DFT results

optB88-vdW//rev-vdW-DF2 predicts that the reaction 5 Ti(CH3)Cl3(g) + 3 SiCl4(g) + 16 H2(g) → Ti5Si3(s) + 5 CH4(g) + 27 HCl(g) (remark: this method missed its lab check, putting depositions too far uphill) has a reaction energy (electronic) of 19.35 eV, a Gibbs free energy of reaction at 200 °C and 1 bar partial pressure of each gas of 14.75 eV, a Gibbs free energy of reaction at 300 °C and 1 bar partial pressure of each gas of 13.67 eV and a Gibbs free energy of reaction at 400 °C and 1 bar partial pressure of each gas of 12.63 eV. optB88-vdW//rev-vdW-DF2 predicts that the overall reaction 5 Mo(CO)₆(g) + 1 Si₃H₈(g) ⟶ Mo₅Si₃(s) + 30 CO(g) + 4 H₂(g) (remark: this method missed its lab check, putting depositions too far uphill) has a reaction energy (electronic) of 22.12 eV, a Gibbs free energy of reaction at 200 °C and 1 bar partial pressure of each gas of 1.90 eV, a Gibbs free energy of reaction at 300 °C and 1 bar partial pressure of each gas of -1.93 eV and a Gibbs free energy of reaction at 400 °C and 1 bar partial pressure of each gas of -5.72 eV. rev-vdW-DF2 gives the reaction RuCp2(g) + chd(g) → Ru(s) + C6H6(g) + 2 CpH(g) (chd: 1,3-cyclohexadiene) (remark: this method missed its lab check, putting depositions too far uphill) a reaction energy (electronic) of -0.13 eV. r2SCAN+rVV10//rev-vdW-DF2 predicts that the reaction 3 Ni(s) + Al(CH3)3(g) → Ni3Al(s) + 3/4 C(s) + 9/4 CH4(g) (remark: this method missed its lab check, putting depositions too far uphill) has a reaction energy (electronic) of -2.99 eV, a Gibbs free energy of reaction at 200 °C and 1 bar partial pressure of each gas of -3.32 eV, a Gibbs free energy of reaction at 300 °C and 1 bar partial pressure of each gas of -3.39 eV and a Gibbs free energy of reaction at 400 °C and 1 bar partial pressure of each gas of -3.46 eV. rev-vdW-DF2 gives the reaction Cu(hfac)(vtms)(g) + 2 Al(CH3CH(CH2)CH3)3(g) → CuAl2(s) + vtms(g) + 19/8 CH3C(CH2)CH3(g) + 13/2 CH2CCH2(g) + 2 H2O(g) + 6 HF(g) (hfac: hexafluoroacetylacetonate, vtms: vinyltrimethylsilane, SiC5H12) (remark: this method missed its lab check, putting depositions too far uphill) a reaction energy (electronic) of 12.53 eV, a Gibbs free energy of reaction at 200 °C and 1 bar partial pressure of each gas of -0.04 eV, a Gibbs free energy of reaction at 300 °C and 1 bar partial pressure of each gas of -2.40 eV and a Gibbs free energy of reaction at 400 °C and 1 bar partial pressure of each gas of -4.75 eV. optB88-vdW//rev-vdW-DF2 gives the reaction Hf(CH3)2Cp2(g) + 1/2 Si2H6(g) → HfSi(s) + 2 CpH(g) + 1/2 C2H4(g) + 1/2 H2(g) + CH4(g) (remark: this method missed its lab check, putting depositions too far uphill) a reaction energy (electronic) of 0.63 eV, a Gibbs free energy of reaction at 200 °C and 1 bar partial pressure of each gas of -0.90 eV, a Gibbs free energy of reaction at 300 °C and 1 bar partial pressure of each gas of -1.23 eV and a Gibbs free energy of reaction at 400 °C and 1 bar partial pressure of each gas of -1.54 eV. optB88-vdW//rev-vdW-DF2 predicts that the reaction Rh(MeCp)(chd)(g) + 3 N2H4(g) → Rh(s) + C6H6(g) + 6 HCN(g) + 15/2 H2(g) (chd: 1,3-cyclohexadiene) (remark: this method missed its lab check, putting depositions too far uphill) has a reaction energy (electronic) of 6.11 eV, a Gibbs free energy of reaction at 200 °C and 1 bar partial pressure of each gas of -2.94 eV, a Gibbs free energy of reaction at 300 °C and 1 bar partial pressure of each gas of -4.41 eV and a Gibbs free energy of reaction at 400 °C and 1 bar partial pressure of each gas of -5.89 eV. RPBE//rev-vdW-DF2 gives the reaction 54/5 CuAl(s) + Al(CH3CH(CH2)CH3)3(g) → 6/5 Cu9Al4(s) + 7/4 Al4C3(s) + 27/4 CH4(g) (remark: this method missed its lab check, putting depositions too far uphill) a reaction energy (electronic) of -2.60 eV, a Gibbs free energy of reaction at 200 °C and 1 bar partial pressure of each gas of -6.53 eV, a Gibbs free energy of reaction at 300 °C and 1 bar partial pressure of each gas of -7.22 eV and a Gibbs free energy of reaction at 400 °C and 1 bar partial pressure of each gas of -7.91 eV. r2SCAN+rVV10//rev-vdW-DF2 gives the reaction Cu(acac)2(g) + 3 O3(g) → Cu(s) + 2 CH3C(O)CHO(g) + 2 CH2CO(g) + 3 O2(g) + H2O(g) (acac: acetylacetonate) (remark: this method missed its lab check, putting depositions too far uphill) a reaction energy (electronic) of -6.15 eV, a Gibbs free energy of reaction at 200 °C and 1 bar partial pressure of each gas of -9.74 eV, a Gibbs free energy of reaction at 300 °C and 1 bar partial pressure of each gas of -10.42 eV and a Gibbs free energy of reaction at 400 °C and 1 bar partial pressure of each gas of -11.10 eV. rev-vdW-DF2 gives the overall reaction WCl<sub>5</sub>(g) + (5/2) CH<sub>3</sub>OH(g) = W(s) + (5/2) HCHO(g) + 5 HCl(g) (remark: this method missed its lab check, putting depositions too far uphill) a reaction energy (electronic) of 3.61 eV, a Gibbs free energy of reaction at 200 °C and 1 bar partial pressure of each gas of 0.47 eV, a Gibbs free energy of reaction at 300 °C and 1 bar partial pressure of each gas of -0.05 eV and a Gibbs free energy of reaction at 400 °C and 1 bar partial pressure of each gas of -0.57 eV. RPBE//rev-vdW-DF2 gives the reaction Co(Me-amd)2(g) + 7/4 BH3(g) → Co(s) + 7/4 BH2N(C(CH3)(NCH3))(CH3)(g) + 1/4 N2(g) + CH4(g) (Me-amd: N,N'-dimethylacetamidinate) (remark: this method missed its lab check, putting depositions too far uphill) a reaction energy (electronic) of -4.76 eV, a Gibbs free energy of reaction at 200 °C and 1 bar partial pressure of each gas of -4.56 eV, a Gibbs free energy of reaction at 300 °C and 1 bar partial pressure of each gas of -4.55 eV and a Gibbs free energy of reaction at 400 °C and 1 bar partial pressure of each gas of -4.54 eV. optB88-vdW//rev-vdW-DF2 gives the reaction Ir(hfac)(CO)2(g) + 5/2 H2(g) + 5 O2(g) → Ir(s) + 7 CO2(g) + 6 HF(g) (hfac: hexafluoroacetylacetonate) (remark: this method missed its lab check, putting depositions too far uphill) a reaction energy (electronic) of -24.35 eV, a Gibbs free energy of reaction at 200 °C and 1 bar partial pressure of each gas of -27.13 eV, a Gibbs free energy of reaction at 300 °C and 1 bar partial pressure of each gas of -27.77 eV and a Gibbs free energy of reaction at 400 °C and 1 bar partial pressure of each gas of -28.42 eV. rev-vdW-DF2 predicts that the reaction TiI4(g) + 3/2 (CH3)3CNH2(g) → TiN(s) + CH3C(CH2)CH3(g) + 1/2 CH3C(CH3)NH(g) + 1/2 CH3I(g) + 7/2 HI(g) (remark: this method missed its lab check, putting depositions too far uphill) has a reaction energy (electronic) of 2.80 eV, a Gibbs free energy of reaction at 200 °C and 1 bar partial pressure of each gas of 0.22 eV, a Gibbs free energy of reaction at 300 °C and 1 bar partial pressure of each gas of -0.20 eV and a Gibbs free energy of reaction at 400 °C and 1 bar partial pressure of each gas of -0.61 eV. optB88-vdW//rev-vdW-DF2 gives the reaction Ni(tmeda)Cl2(g) + 1/5 (CH3)3CNH2(g) → Ni(s) + 4/5 tmeda(g) + 7/10 C2H4(g) + 3/5 HCN(g) + 2 HCl(g) (tmeda: tetramethylethylenediamine) (remark: this method missed its lab check, putting depositions too far uphill) a reaction energy (electronic) of 2.65 eV, a Gibbs free energy of reaction at 200 °C and 1 bar partial pressure of each gas of 0.01 eV, a Gibbs free energy of reaction at 300 °C and 1 bar partial pressure of each gas of -0.45 eV and a Gibbs free energy of reaction at 400 °C and 1 bar partial pressure of each gas of -0.92 eV. RPBE//rev-vdW-DF2 gives the reaction ZrBr<sub>4</sub>(g) + 4 SiH<sub>3</sub>CH<sub>3</sub>(g) → ZrSi<sub>2</sub>(s) + 2 SiBr<sub>2</sub>(g) + 4 H<sub>2</sub>(g) + 4 CH<sub>4</sub>(g) (remark: this method missed its lab check, putting depositions too far uphill) a reaction energy (electronic) of 2.08 eV, a Gibbs free energy of reaction at 200 °C and 1 bar partial pressure of each gas of -0.58 eV, a Gibbs free energy of reaction at 300 °C and 1 bar partial pressure of each gas of -1.12 eV and a Gibbs free energy of reaction at 400 °C and 1 bar partial pressure of each gas of -1.66 eV. optB88-vdW//rev-vdW-DF2 gives the reaction MoI4(g) + N2H4(g) → MoN(s) + 1/2 H2(g) + 2 I2(g) + NH3(g) (remark: this method missed its lab check, putting depositions too far uphill) a reaction energy (electronic) of -1.08 eV, a Gibbs free energy of reaction at 200 °C and 1 bar partial pressure of each gas of -1.96 eV, a Gibbs free energy of reaction at 300 °C and 1 bar partial pressure of each gas of -2.10 eV and a Gibbs free energy of reaction at 400 °C and 1 bar partial pressure of each gas of -2.24 eV. r2SCAN+rVV10//rev-vdW-DF2 predicts that the reaction 7 [Al(CH3)2Cl]2(g) + ZrI4(g) → ZrAl3(s) + 4 Al(CH3)2I(g) + 7 Al(CH3)Cl2(g) + 13 CH3(g) (remark: this method missed its lab check, putting depositions too far uphill) has a reaction energy (electronic) of 31.24 eV, a Gibbs free energy of reaction at 200 °C and 1 bar partial pressure of each gas of 17.74 eV, a Gibbs free energy of reaction at 300 °C and 1 bar partial pressure of each gas of 15.28 eV and a Gibbs free energy of reaction at 400 °C and 1 bar partial pressure of each gas of 12.84 eV. rev-vdW-DF2 gives the reaction 20 Mo(s) + MoCp2Cl2(g) → MoCl2(s) + 10 Mo2C(s) + 5 H2(g) (remark: this method missed its lab check, putting depositions too far uphill) a reaction energy (electronic) of -7.60 eV, a Gibbs free energy of reaction at 200 °C and 1 bar partial pressure of each gas of -10.96 eV, a Gibbs free energy of reaction at 300 °C and 1 bar partial pressure of each gas of -11.37 eV and a Gibbs free energy of reaction at 400 °C and 1 bar partial pressure of each gas of -11.82 eV. RPBE//rev-vdW-DF2 gives the reaction Ni(EtCp)2(g) + 2 SiH2I2(g) → NiSi2(s) + 2 cyclo[C(CHCH3)CHCHCHCH](g) + 3 H2(g) + 2 I2(g) (remark: this method missed its lab check, putting depositions too far uphill) a reaction energy (electronic) of 2.70 eV, a Gibbs free energy of reaction at 200 °C and 1 bar partial pressure of each gas of 0.02 eV, a Gibbs free energy of reaction at 300 °C and 1 bar partial pressure of each gas of -0.46 eV and a Gibbs free energy of reaction at 400 °C and 1 bar partial pressure of each gas of -0.94 eV. RPBE//rev-vdW-DF2 gives the reaction Cu(hfac)2(g) + 5/2 [AlH(CH3)2]3(g) → CuAl(s) + Al(hfac)(CH3)2(g) + 11/2 AlH2(CH3)(g) + 7/2 CH3CCH(g) + 2 CO(g) + 6 HF(g) (hfac: hexafluoroacetylacetonate) (remark: this method missed its lab check, putting depositions too far uphill) a reaction energy (electronic) of 10.03 eV, a Gibbs free energy of reaction at 200 °C and 1 bar partial pressure of each gas of -1.76 eV, a Gibbs free energy of reaction at 300 °C and 1 bar partial pressure of each gas of -3.94 eV and a Gibbs free energy of reaction at 400 °C and 1 bar partial pressure of each gas of -6.10 eV. RPBE//rev-vdW-DF2 predicts that the reaction Sc(N(CH3)2)3(g) + 1/2 Si2H6(g) → ScSi(s) + 3 CH3NCH2(g) + 3 H2(g) (remark: this method missed its lab check, putting depositions too far uphill) has a reaction energy (electronic) of 2.36 eV, a Gibbs free energy of reaction at 200 °C and 1 bar partial pressure of each gas of -0.92 eV, a Gibbs free energy of reaction at 300 °C and 1 bar partial pressure of each gas of -1.50 eV and a Gibbs free energy of reaction at 400 °C and 1 bar partial pressure of each gas of -2.07 eV. r2SCAN+rVV10//rev-vdW-DF2 predicts that the reaction 1/3 Ru3(CO)12(g) + Al(CH3)3(g) → RuAl(s) + 3/2 C2H6(g) + 4 CO(g) (remark: this method missed its lab check, putting depositions too far uphill) has a reaction energy (electronic) of 1.06 eV, a Gibbs free energy of reaction at 200 °C and 1 bar partial pressure of each gas of -1.55 eV, a Gibbs free energy of reaction at 300 °C and 1 bar partial pressure of each gas of -2.07 eV and a Gibbs free energy of reaction at 400 °C and 1 bar partial pressure of each gas of -2.58 eV. r2SCAN+rVV10//rev-vdW-DF2 predicts that the reaction 22 TiSi(s) + Ti(C6H6)2(g) → 11 TiSi2(s) + 12 TiC(s) + 6 H2(g) (remark: this method missed its lab check, putting depositions too far uphill) has a reaction energy (electronic) of -7.01 eV, a Gibbs free energy of reaction at 200 °C and 1 bar partial pressure of each gas of -11.31 eV, a Gibbs free energy of reaction at 300 °C and 1 bar partial pressure of each gas of -11.89 eV and a Gibbs free energy of reaction at 400 °C and 1 bar partial pressure of each gas of -12.47 eV. rev-vdW-DF2 gives the reaction 2 Ni(iPr-amd)2(g) + 3/2 SiH3Cl(g) → Ni2Si(s) + 4 CH3CH(CH3)NC(CH3)NC(CH3)CH3(g) + 1/2 SiHCl3(g) + 4 H2(g) (iPr-amd: N,N'-diisopropylacetamidinate) (remark: this method missed its lab check, putting depositions too far uphill) a reaction energy (electronic) of -0.32 eV, a Gibbs free energy of reaction at 200 °C and 1 bar partial pressure of each gas of -4.84 eV, a Gibbs free energy of reaction at 300 °C and 1 bar partial pressure of each gas of -5.63 eV and a Gibbs free energy of reaction at 400 °C and 1 bar partial pressure of each gas of -6.42 eV. RPBE//rev-vdW-DF2 gives the reaction Mo(PhMe)2(g) + 20/3 (CH3)2NNH2(g) → Mo(s) + 20/3 CH3NCH2(g) + 20/3 HCN(g) + 22/3 CH4(g) (remark: this method missed its lab check, putting depositions too far uphill) a reaction energy (electronic) of 0.17 eV, a Gibbs free energy of reaction at 200 °C and 1 bar partial pressure of each gas of -11.47 eV, a Gibbs free energy of reaction at 300 °C and 1 bar partial pressure of each gas of -13.57 eV and a Gibbs free energy of reaction at 400 °C and 1 bar partial pressure of each gas of -15.67 eV. r2SCAN+rVV10//rev-vdW-DF2 gives the reaction Ni(tmeda)Cl2(g) + 5 SiH2Cl2(g) → NiSi(s) + tmeda(g) + 4 SiHCl3(g) + 3 H2(g) (tmeda: tetramethylethylenediamine) (remark: this method missed its lab check, putting depositions too far uphill) a reaction energy (electronic) of -1.57 eV, a Gibbs free energy of reaction at 200 °C and 1 bar partial pressure of each gas of -2.80 eV, a Gibbs free energy of reaction at 300 °C and 1 bar partial pressure of each gas of -3.01 eV and a Gibbs free energy of reaction at 400 °C and 1 bar partial pressure of each gas of -3.23 eV. r2SCAN+rVV10//rev-vdW-DF2 predicts that the reaction Pt(CH3)2(cod)(g) + 10 O2(g) → Pt(s) + 10 CO2(g) + 9 H2(g) (cod: 1,5-cyclooctadiene) (remark: this method missed its lab check, putting depositions too far uphill) has a reaction energy (electronic) of -37.47 eV, a Gibbs free energy of reaction at 200 °C and 1 bar partial pressure of each gas of -43.30 eV, a Gibbs free energy of reaction at 300 °C and 1 bar partial pressure of each gas of -44.22 eV and a Gibbs free energy of reaction at 400 °C and 1 bar partial pressure of each gas of -45.18 eV. RPBE//rev-vdW-DF2 predicts that the reaction 3 Pt(s) + AlH3(N(CH3)3)(g) → Pt3Al(s) + 1/2 N2(g) + 3 CH4(g) (remark: this method missed its lab check, putting depositions too far uphill) has a reaction energy (electronic) of -5.33 eV, a Gibbs free energy of reaction at 200 °C and 1 bar partial pressure of each gas of -6.94 eV, a Gibbs free energy of reaction at 300 °C and 1 bar partial pressure of each gas of -7.27 eV and a Gibbs free energy of reaction at 400 °C and 1 bar partial pressure of each gas of -7.60 eV. RPBE//rev-vdW-DF2 predicts that the reaction TiBr<sub>4</sub>(gas) + 6 SiH<sub>2</sub>I<sub>2</sub>(gas) ⟶ TiSi<sub>2</sub>(solid) + 4 SiBrI<sub>3</sub>(gas) + 6 H<sub>2</sub>(gas) (remark: this method missed its lab check, putting depositions too far uphill) has a reaction energy (electronic) of 0.98 eV, a Gibbs free energy of reaction at 200 °C and 1 bar partial pressure of each gas of -0.23 eV, a Gibbs free energy of reaction at 300 °C and 1 bar partial pressure of each gas of -0.44 eV and a Gibbs free energy of reaction at 400 °C and 1 bar partial pressure of each gas of -0.67 eV. optB88-vdW//rev-vdW-DF2 predicts that the reaction 2/3 Rh(s) + Rh(hfac)(CO)2(g) → 5/3 RhF3(s) + 5 C(s) + 2 CO2(g) + HF(g) (hfac: hexafluoroacetylacetonate) (remark: this method missed its lab check, putting depositions too far uphill) has a reaction energy (electronic) of -2.96 eV, a Gibbs free energy of reaction at 200 °C and 1 bar partial pressure of each gas of -3.85 eV, a Gibbs free energy of reaction at 300 °C and 1 bar partial pressure of each gas of -4.02 eV and a Gibbs free energy of reaction at 400 °C and 1 bar partial pressure of each gas of -4.18 eV. rev-vdW-DF2 predicts that the reaction HfF4(g) + 3/2 (CH3)3CNH2(g) → HfN(s) + CH3C(CH2)CH3(g) + 1/2 CH3C(CH3)NH(g) + 1/4 C2H4(g) + 4 HF(g) (remark: this method missed its lab check, putting depositions too far uphill) has a reaction energy (electronic) of 5.08 eV, a Gibbs free energy of reaction at 200 °C and 1 bar partial pressure of each gas of 2.68 eV, a Gibbs free energy of reaction at 300 °C and 1 bar partial pressure of each gas of 2.24 eV and a Gibbs free energy of reaction at 400 °C and 1 bar partial pressure of each gas of 1.79 eV. r2SCAN+rVV10//rev-vdW-DF2 predicts that the reaction MoI<sub>4</sub>(g) + 8 SiH<sub>3</sub>Cl(g) → MoSi<sub>2</sub>(s) + 4 SiCl<sub>2</sub>(g) + 2 SiI<sub>2</sub>(g) + 12 H<sub>2</sub>(g) (remark: this method missed its lab check, putting depositions too far uphill) has a reaction energy (electronic) of 6.54 eV, a Gibbs free energy of reaction at 200 °C and 1 bar partial pressure of each gas of 0.77 eV, a Gibbs free energy of reaction at 300 °C and 1 bar partial pressure of each gas of -0.29 eV and a Gibbs free energy of reaction at 400 °C and 1 bar partial pressure of each gas of -1.37 eV.